According to r2SCAN, K₂Sb₃Te₆ (C2/m) has a ħω_p (r²SCAN) of 1.93 eV, a ρ(300 K) for 8 nm × 8 nm wire from r2SCAN of 101.0 micro-ohm cm, a ρph(77 K) from Ziman's formula with r2SCAN of 22.93 micro-ohm cm, an electron transport lifetime τtr at 300 K (Drude model, r2SCAN) of 12.8 fs, a phonon-limited temperature coefficient of resistivity α (r2SCAN, 300 K) of 0.341 % per K and a r2SCAN electrical resistivity anisotropy ratio (max/min) of 17.16.
According to r2SCAN, Hf2TaSi2 (P4/mbm) has a ħω_p (r²SCAN) of 3.74 eV, a ρ(300 K) for 8 nm × 8 nm wire from r2SCAN of 41.3 micro-ohm cm, a ρph(77 K) from Ziman's formula with r2SCAN of 2.24 micro-ohm cm, an electron transport lifetime τtr at 300 K (Drude model, r2SCAN) of 22.4 fs, a phonon-limited temperature coefficient of resistivity α (r2SCAN, 300 K) of 0.377 % per K and a ρ_max/ρ_min over crystal directions of 1.18.
At the the bands' velocities (r2SCAN, with PBEsol's spin-orbit correction) level, Cd₂AuK (R3m) shows a ħω_p (r²SCAN) of 5.17 eV.
At the r2SCAN level, Li3Al2 (R-3m) shows a ħω_p (r²SCAN) of 5.35 eV, a ρ(300 K) for 8 nm × 8 nm wire from r2SCAN of 28.3 micro-ohm cm, a ρph(77 K) from Ziman's resistivity formula of 1.03 micro-ohm cm, an electron transport lifetime τtr at 300 K (Drude model, r2SCAN) of 16.3 fs, a phonon-limited temperature coefficient of resistivity α (r2SCAN, 300 K) of 0.405 % per K and a r2SCAN electrical resistivity anisotropy ratio (max/min) of 1.26.
At the the bands' velocities (r2SCAN, with PBEsol's spin-orbit correction) level, Ag2CuSbTe4 (I-42m) shows a ħω_p (r²SCAN) of 1.52 eV.
At the r2SCAN level, Pt₈YP₂ (C2/m) shows a ħω_p (r²SCAN) of 3.66 eV, a ρ(300 K) for 8 nm × 8 nm wire from r2SCAN of 49.9 micro-ohm cm, a ρph(77 K) from Ziman's formula with r2SCAN of 6.82 micro-ohm cm, an electron transport lifetime τtr at 300 K (Drude model, r2SCAN) of 11.0 fs, a phonon-limited temperature coefficient of resistivity α (300 K) of 0.350 % per K and a r2SCAN electrical resistivity anisotropy ratio (max/min) of 1.84.
At the r2SCAN level, InTi₂C (P6₃/mmc) shows a ħω_p (r²SCAN) of 3.62 eV, a ρ(300 K) for 8 nm × 8 nm wire from r2SCAN of 18.1 micro-ohm cm, a ρph(77 K) from Ziman's formula with r2SCAN of 1.03 micro-ohm cm, an electron transport lifetime τtr at 300 K (Drude model, r2SCAN) of 31.7 fs, a phonon-limited temperature coefficient of resistivity α (r2SCAN, 300 K) of 0.431 % per K and a r2SCAN electrical resistivity anisotropy ratio (max/min) of 4.91.
According to r2SCAN, Lu₄S₃ (R-3m) has a ħω_p (r²SCAN) of 2.55 eV, a ρ(300 K) for 8 nm × 8 nm wire from r2SCAN of 88.4 micro-ohm cm, a ρph(77 K) from Ziman's formula with r2SCAN of 12.95 micro-ohm cm, a τ_Drude(300 K) of 11.4 fs, a phonon-limited temperature coefficient of resistivity α (r2SCAN, 300 K) of 0.353 % per K and a r2SCAN electrical resistivity anisotropy ratio (max/min) of 1.83.
According to the bands' velocities (r2SCAN, with PBEsol's spin-orbit correction), Sn₄SbTe₇ (P-3m1) has a ħω_p (r²SCAN) of 2.24 eV.
At the the bands' velocities (r2SCAN, with PBEsol's spin-orbit correction) level, AuMg₂ (I4/mcm) shows a ħω_p (r²SCAN) of 6.58 eV.
According to r2SCAN, In₅CoSm (P4/mmm) has a ħω_p (r²SCAN) of 4.37 eV, a ρ(300 K) for 8 nm × 8 nm wire from r2SCAN of 26.8 micro-ohm cm, a ρph(77 K) from Ziman's formula with r2SCAN of 2.44 micro-ohm cm, an electron transport lifetime τtr at 300 K (Drude model, r2SCAN) of 19.6 fs, a phonon-limited temperature coefficient of resistivity α (r2SCAN, 300 K) of 0.350 % per K and a r2SCAN electrical resistivity anisotropy ratio (max/min) of 2.02.
According to r2SCAN, Hf₃ScSi₄ (Pm) has a ħω_p (r²SCAN) of 3.10 eV, a ρ(300 K) for 8 nm × 8 nm wire from r2SCAN of 57.4 micro-ohm cm, a ρph(77 K) from Ziman's resistivity formula of 4.00 micro-ohm cm, an electron transport lifetime τtr at 300 K (Drude model, r2SCAN) of 15.4 fs, a phonon-limited temperature coefficient of resistivity α (r2SCAN, 300 K) of 0.395 % per K and a r2SCAN electrical resistivity anisotropy ratio (max/min) of 1.43.
At the r2SCAN level, HgAuMg₄ (Pmc2₁) shows a ħω_p (r²SCAN) of 5.94 eV, a ρ(300 K) for 8 nm × 8 nm wire from r2SCAN of 19.5 micro-ohm cm, a ρph(77 K) from Ziman's formula with r2SCAN of 1.85 micro-ohm cm, an electron transport lifetime τtr at 300 K (Drude model, r2SCAN) of 14.5 fs, a phonon-limited temperature coefficient of resistivity α (r2SCAN, 300 K) of 0.354 % per K and a ρ_max/ρ_min over crystal directions of 1.51.
At the the bands' velocities (r2SCAN, with PBEsol's spin-orbit correction) level, Hf₆ON₂ (P-31m) shows a ħω_p (r²SCAN) of 2.33 eV.
According to the bands' velocities (r2SCAN, with PBEsol's spin-orbit correction), SnPb₂Au (I-42m) has a ħω_p (r²SCAN) of 3.43 eV.
According to r2SCAN, Sc₂SbTe (P6₃/mmc) has a ħω_p (r²SCAN) of 3.19 eV, a ρ(300 K) for 8 nm × 8 nm wire from r2SCAN of 41.6 micro-ohm cm, a ρph(77 K) from Ziman's formula with r2SCAN of 4.86 micro-ohm cm, an electron transport lifetime τtr at 300 K (Drude model, r2SCAN) of 14.2 fs, a phonon-limited temperature coefficient of resistivity α (r2SCAN, 300 K) of 0.367 % per K and a r2SCAN electrical resistivity anisotropy ratio (max/min) of 2.63.